DFT results

* adsorbate-free Rh(111), N atom (in C6H18HfN3; bonded to 2 C and Hf, and to Rh of the surface; one of 2 alike) of the adsorbed product of the step Hf(NMe2)4 → Hf(NMe2)3* + NMe2*, coverage = 1.01/nm2: r2SCAN on r2SCAN+rVV10 geometries (remark: the product may have lower forms) ground-state q_Bader(N) -1.21 e, Bader charge on N in the core-hole state, including the charge of the hole -1.19 e, Bader electrons gained by the adsorbate upon core-hole creation (overestimates the charge transfer) 0.70
* bare Cu(111) substrate, ordered monolayer of the thiol C2H6S (R-SH → RS* + ½ H2, R = ethyl), 4.55 molecules/nm², 1 per cell: rev-vdW-DF2 (remark: not checked against measurements; without the metal adatoms that real thiolates bind) energy change per molecule on reaction of the gas with the uncoated surface (negative if energy is released) -1.20 eV, area-normalized reaction energy with respect to the uncoated substrate and the vapor (negative values favorable) -5.5 eV/nm²
* 4H-SiC (P63mc, no. 186), vacancy on the carbon sublattice paired with carbon-site chlorine, both on k sites of C, spin moment 0 μB in charge state +3 and 1 μB in charge state +2, metastable in charge state +3: HISS (remark: such values missed their lab check) relaxation energy in charge state +3, from the equilibrium geometry of charge state +2 0.65 eV, electron–phonon coupling strength (Huang–Rhys factor) in charge state +3, from the geometry of charge state +2 16, effective phonon energy ħΩ in charge state +3, along the +3/+2 configuration coordinate 37 meV, relaxation energy in charge state +2, from the equilibrium geometry of charge state +3 0.68 eV, electron–phonon coupling strength (Huang–Rhys factor) in charge state +2, from the geometry of charge state +3 15, effective phonon energy ħΩ in charge state +2, along the +3/+2 configuration coordinate 40 meV
* N dangling bond bonded to two Ga and one Al, close to the interface of Si3N4 on polar Al0.25Ga0.75N faces, 0.9 Å into the Al0.25Ga0.75N from interface 2, the N face, (000-1), of Al0.25Ga0.75N against Si3N4, total charge 0, reaction: N• + H2 → N-H + H: r²SCAN (remark: one path at one site in one model; the released atom ends up bonded, not free; only H's modes are counted; not checked against measurements) zero-point energy correction to the forward activation energy, with hydrogen -0.077 eV, ZPE(TS) − ZPE(initial state), D isotope -0.054 eV, zero-point correction to the reverse barrier with hydrogen -0.196 eV, ZPVE correction to the reverse reaction barrier with D -0.138 eV, reaction-energy shift from zero-point motion for ¹H 0.119 eV, ZPE correction to ΔE_rxn with D in place of H 0.084 eV
* gaseous GeHBr2, name: dibromogermyl radical: binary-encounter-Bethe (BEB) theory on Hartree-Fock orbitals with an ωB97M-V threshold (remark: not checked against measurements) maximum of the total ionization cross section σ_ion(E) for electron collisions 11.6 Å², position of the maximum in the electron ionisation cross-section 60 eV
* B2H6 adsorbed on CH3-terminated Si(111), with one CH3 on each top Si atom, non-dissociative adsorption, θ = 0.87 nm⁻²: HSE06-D3//r2SCAN+rVV10 (remark: not checked against measurements) electronic adsorption energy ΔE_ads, exothermic negative -0.20 eV
* V3B2 (P4/mbm, no. 127), (110) single crystal, in-plane transport perpendicular to [001], fully diffuse surface scattering (p = 0): r2SCAN + a Boltzmann size-effect model (remark: not checked against measurements; its bulk resistivity comes from a calculation that missed its lab check) resistivity at 295 K for a film thickness of 5 nm 23.6 μΩ·cm, resistivity at 295 K for a film thickness of 10 nm 17.9 μΩ·cm, resistivity at 295 K for a film thickness of 20 nm 14.8 μΩ·cm
* amorphous indium-zinc oxide (1:1 In:Zn), In atom (neighbours O at 2.09, 2.12, 2.16, 2.22 and 2.58 Å; nearest metal Zn at 3.00 Å; 2.09 Å from the defect) with the most spin in its sphere at an O vacancy (charge +1; the missing O was bonded to 3 In and 1 Zn; nearest metals Zn at 1.8 Å, In at 2.1 Å, In at 2.1 Å, In at 2.9 Å and In at 3.1 Å): LAK on r2SCAN geometries (remark: not checked against measurements; a learned potential made the glass; it may ionize in a larger cell; the isotropic part lacks core polarization; this form is never the stable one in HSE06) ¹¹⁵In hyperfine tensor average (Axx + Ayy + Azz)/3 1429 MHz, principal value of A(¹¹⁵In) with the smallest magnitude 1374 MHz, intermediate-magnitude principal value of the ¹¹⁵In hyperfine tensor 1379 MHz, principal hyperfine parameter Aii of ¹¹⁵In (largest in magnitude) 1535 MHz
* diamond-cubic Ge (Fd-3m), vacancy of Ge, net spin 2 μB at charge -2 and 1 μB at charge -3: HSE (remark: the spin is unsure; such energies were too low in their lab check) vertical emission energy for radiative electron capture at charge state -2 0.14 eV, vertical photoionisation energy for electron release from charge state -3 0.25 eV, vertical transition energy for radiative hole capture, initial charge state -3 0.54 eV, vertical excitation energy from the VBM to the defect level, initial charge state -2 0.65 eV
* gas-phase reaction AlH(CH3)Cl → AlCl + CH4: CCSD(T)//PBE0-D3(BJ) (remark: not checked against measurements) reaction enthalpy at 298 K 57.5 kJ mol⁻¹
* cassiterite (SnO2), tin-site titanium, charge state 0, defect concentration 1×10²⁰ cm⁻³, orientational average: r2SCAN + T-matrix and Boltzmann transport (remark: this method missed its lab check) 200 K lattice thermal conductivity 67.8 W/(m K), 400 K lattice thermal conductivity 30.6 W/(m K), 600 K lattice thermal conductivity 19.7 W/(m K)
* Si–Ge bond cleavage in Si(GeH3)F2-GeH3 (a cluster model of SiGe) by OH⁻ in aqueous solution, 3 additional explicit water molecules, 1 M etchant, associative pathway, not the lowest path found: ωB97M-V/SMD//B3LYP-D4 (remark: this method missed its lab check; rough, as a constrained structure stands in for a saddle; ωB97M-V's barriers for Ge and SiGe are far above those from measured etch rates) Gibbs free energy barrier at 25 °C (largest rise from the reactants or any preceding minimum) 42.5 kJ mol⁻¹
* gas-phase reaction NbCl5(SMe2) → NbCl5 + Me2S: a collision-limit estimate on ωB97M-V//PBE0-D3(BJ) (remark: not checked against measurements) log10 of the upper limit to the high-pressure-limit rate constant (s⁻¹) at 200 °C 9.0, log10 of the upper limit to the high-pressure-limit rate constant (s⁻¹) at 300 °C 10.6, log10 of the upper limit to the high-pressure-limit rate constant (s⁻¹) at 400 °C 11.7
* amorphous indium-gallium oxide (1:1 In:Ga), O atom (bonded to 2 In and 2 Ga; 3.60 Å from the defect) at an O vacancy (charge +2; the missing O was bonded to 1 In and 2 Ga; nearest metals Ga at 1.8 Å, In at 2.3 Å, Ga at 2.7 Å, Ga at 2.8 Å and In at 3.2 Å): HSE06 on r2SCAN geometries (remark: such values missed their lab check; a learned potential made the glass; includes a lasting rearrangement of the glass) ¹⁷O NMR quadrupolar coupling parameter C_Q 2.67 MHz
* clean TiN(100) surface, reaction [C5H4N]* + Ru(dmbd)(CO)3 → [C5H4N]Ru(dmbd)(CO)2* + CO (Ru(dmbd)(CO)3 = tricarbonyl(2,3-dimethylbutadiene)ruthenium) at a full inhibitor layer of pyridine (bound by pyridine → C5H4N* + ½ H2; 4.5 per nm²), A = 1.78 nm² per cell: r2SCAN+rVV10 (remark: not checked against measurements; a structure isn't fully relaxed; from a constrained structure, not a true saddle; its electronic state is in doubt) energy barrier with respect to the adsorbed state 6.14 eV
* zinc-blende GaAs (F-43m), Si on Ga's site next to a vacancy of As, net spin 1 μB at charge +1 and 0 μB at charge 0: r²SCAN (remark: one charge is never the lowest (negative U); such values missed their lab check) relaxation energy in charge state +1, from the equilibrium geometry of charge state 0 0.21 eV, electron–phonon coupling strength (Huang–Rhys factor) in charge state +1, from the geometry of charge state 0 13, effective phonon energy ħΩ in charge state +1, along the +1/0 configuration coordinate 15 meV, relaxation energy in charge state 0, from the equilibrium geometry of charge state +1 0.28 eV, electron–phonon coupling strength (Huang–Rhys factor) in charge state 0, from the geometry of charge state +1 15, effective phonon energy ħΩ in charge state 0, along the +1/0 configuration coordinate 18 meV